{"compound": "Sr2CaWO6", "space_group": "I4/m", "system": "Nb on W's site", "method": "r2SCAN with HSE06 band edges", "remark": "The perfect crystal gains by a distortion that a defect or a carrier set off in another calculation, so it is probably unstable at 0 K, and these numbers are for the undistorted form", "no-phonon line energy for electron trapping by the defect in charge state 0 [eV]": 3.10, "reorganization energy for electron capture by the q = 0 defect [eV]": 1.12, "⟨ħω⟩ (e⁻ capture, initial q = 0) [meV]": 60, "classical ΔEb for nonradiative electron capture at charge 0 [eV]": 0.88, "PL peak position for radiative electron capture by the 0 charge state [eV]": 1.99, "free-to-bound emission linewidth at 300 K (electron capture in charge state 0) [eV]": 0.67}
{"compound": "In2CuAgTe4(110) slab", "space_group": "I-4, #82", "system": "outermost layer CuInTe2, subsurface Te, from the bulk band edges", "method": "hybrid DFT (HSE06)", "IP [eV]": 5.3}
{"compound": "quartz (SiO2)", "space_group": "P3_221, #154", "system": "(Al_{Si}–K_{i}) defect complex", "method": "DFT (r2SCAN)", "complex binding energy (isolated defects minus complex) for Al_{Si}[0] + K_{i}[+] -> (Al_{Si}–K_{i})[+] [eV]": 0.42, "complex binding energy (isolated defects minus complex) for Al_{Si}[-] + K_{i}[+] -> (Al_{Si}–K_{i})[0] [eV]": 1.25}
{"compound": "In4Sr(101) slab", "space_group": "I4/mmm, #139", "system": "outermost layer In, subsurface In and In", "method": "DFT (r2SCAN)", "work function φ [eV]": 4.2}
{"compound": "C3H4KN7O", "space_group": "P2_1, #4", "method": "r2SCAN+rVV10", "formation energy per atom [eV/atom]": -0.3}
{"compound": "monoclinic Dy2O3", "space_group": "C2/m, #12", "system": "Mg_{Dy}, Wyckoff site 4i, x = 0.47, y = 0, z = 0.19", "method": "r2SCAN with HSE06 band edges", "remark": "4f levels left out", "(0/-) CTL above the VBM [eV]": 0.96, "(0/-) CTL below the CBM [eV]": 4.60}
{"compound": "AuO2F", "space_group": "C222_1, #20", "method": "r2SCAN+rVV10", "area-normalized exfoliation energy [meV/Å²]": 20.7, "E_exf [meV per atom]": 73, "monolayer E_vac − E_VBM [eV]": 7.13}
{"compound": "Cu3Ga3SiSe8", "space_group": "P-4", "system": "Cr on Cu's site, site 1a at 0 0 0", "method": "DD-RSH-CAM", "(+/0) CTL below the CBM [eV]": 0.97}